DFT results

[r2SCAN meta-GGA] ThHfCN (R3m): formation energy = -1.22 eV/atom
[r2SCAN meta-GGA] hexagonal TiMo2As2S2 (P63/mmc): volume = 17.7 Å³/atom
[a fit to the RPA's screening (on r2SCAN's bands)] PbAl2O4 (Cm): inverse range of the screening = 1.30 Å⁻¹
[r2SCANh] monoclinic Ba2V2O7 (barium pyrovanadate) (C2/m): net magnetic moment = 0.00 μB/atom
[r2SCAN+rVV10] tetragonal Sr4Ga2O6Te (I4/mmm): formation energy = -2.62 eV/atom
[r2SCAN meta-GGA] monoclinic TaNbO5 (C2): calculated band gap = 3.28 eV
[r2SCAN meta-GGA] orthorhombic Ga2BAs3 (310) surface (Cmc21): surface energy = 0.70 J/m2
[r2SCAN meta-GGA] orthorhombic CaTiTeO6 (Pna21): calculated band gap = 2.90 eV
[HSE06 hybrid DFT] monoclinic Ba16W7ReO39N (Cm): formation energy = -2.62 eV/atom
[r2SCAN meta-GGA] cubic Mo3In (111) surface (Pm-3n): surface energy = 2.59 J/m2
[r2SCAN meta-GGA] rhombohedral NaCo2O4 (R-3m) (remark: the magnetic order is undecided): lead of parallel spins over the best other order = -1 meV per magnetic atom
[r2SCAN meta-GGA] AlZr6Nb6N15 (C2/m): net magnetic moment = 0.00 μB/atom
[r2SCAN meta-GGA] monoclinic Fe5Pd3 (C2/m): largest atomic moment = 3.12 μB, magnetisation = 1.73 T, size of the spin polarisation at Fermi level = 58 %, lead of parallel spins over the best other order = 29 meV per magnetic atom
[HSE06 hybrid DFT] monoclinic CeMn2Hf2O8 (C2/m): calculated band gap = 2.57 eV
[HSE06 hybrid DFT] tetragonal Ra9Sn4O17 (I-4): calculated band gap = 3.26 eV
[r2SCAN meta-GGA] monoclinic Ba6Ga10Al2O23(O2) (C2): energy above competing phases = 30 meV/atom
[an estimate of Ce³⁺'s light (r2SCAN+U ΔSCF and a learned potential's force constants)] monoclinic Li3SrCaPN4 (P21): estimated Stokes shift of Ce³⁺ = 0.48 eV, estimated width of each of Ce³⁺'s two emission bands at 300 K = 290 meV
[r2SCAN meta-GGA] Cs2PbTiO4 (R-3m): net magnetic moment = 0.00 μB/atom
[r2SCAN meta-GGA] BaCa2H6 (P-62m): shear modulus = 29 GPa, Young's modulus = 70 GPa
[r2SCAN meta-GGA] TiTa2Au2C2 (R-3m), (0001) surface: work function = 4.18 eV
[r2SCAN meta-GGA] trigonal Ni3Ga2Al (P-3m1): volume = 11.8 Å³/atom
[r2SCANh] monoclinic Y11Ga20SbO48 (C2): net magnetic moment = 0.00 μB/atom
[r2SCAN meta-GGA] cubic Ho5Sc3Ir2Al2 (F-43m): volume = 23.6 Å³/atom
[r2SCAN meta-GGA] triclinic KNa3SiO4 (P-1): net magnetic moment = 0.00 μB/atom
[HSE06 hybrid DFT] triclinic NaSb4I12Br7Cl24 (P1): calculated band gap = 1.13 eV
[r2SCAN meta-GGA] triclinic Mg7MnScGa8Al7O32 (P1) (remark: the magnetic order is undecided): largest atomic moment = 4.11 μB, magnetisation = 0.11 T, lead of parallel spins over the best other order = 0.0 meV per magnetic atom
[r2SCAN+rVV10] rhombohedral Ca3Pb4Se7 (R3): net magnetic moment = 0.00 μB/atom
[r2SCAN meta-GGA] monoclinic B9C2N9 (Pm): density = 2.21 g/cm³, energy above competing phases = 36 meV/atom, cohesive energy = 6.89 eV/atom
[r2SCAN meta-GGA] Sr2ZrGeO6 (I4/m): net magnetic moment = 0.00 μB/atom
[r2SCAN meta-GGA] AlNbO3 (P-6m2), (10-10) surface (remark: may be polar): surface energy = 2.25 J/m2
[r2SCAN+rVV10] WSeS (P-3m1), neutral W vacancy, W-rich: formation energy = 5.87 eV
[r2SCAN meta-GGA] NaLiLa4Co2O12 (R-3): net magnetic moment = 0.20 μB/atom